DFT results

Q: What does vdW-DF3-opt1 give for Pd6 Sc1 Zr1 in P4/mmm, #123?
A: The density of states within about 0.2 eV of the Fermi energy is 0.326 states/eV per atom.

Q: What does vdW-DF3-opt1 give for Ni2 Pt2 V1 in C2/m, #12?
A: The density of states within about 0.2 eV of the Fermi energy is 1.328 states/eV per atom.

Q: What does hybrid DFT (HSE06) give for Al1 Ca2 Zn3 in Cm, #8?
A: The density of states within about 0.2 eV of the Fermi energy is 0.378 states/eV per atom.

Task: estimate the BEEF-vdW result for B2 Nb1 in Pmmn, #59.
Answer: density of states within about 0.2 eV of the Fermi energy 0.600 states/eV per atom

Q: What does r2SCAN+SOC give for TiAu2Cu in P4/mmm?
A: The density of states within about 0.2 eV of the Fermi energy is 0.483 states/eV per atom, the largest local spin magnetic moment μ_spin is 0.647 Bohr magnetons and the largest absolute orbital contribution to an atom's magnetic moment is 0.014 Bohr magnetons.

Task: estimate the r2SCAN+D3(BJ) result for Sn1 Ta1 Te6 Zr1 in P3m1, #156.
Answer: density of states within about 0.2 eV of the Fermi energy 0.433 states/eV per atom

Q: What does DFT (r2SCAN) give for Al5 Co1 La1 in P4/mmm, #123?
A: The density of states within about 0.2 eV of the Fermi energy is 0.261 states/eV per atom.

Task: estimate the DFT (r2SCAN) result for Ba1 Bi1 Mo1 O6 in P312, #149.
Answer: density of states within about 0.2 eV of the Fermi energy 0.287 states/eV per atom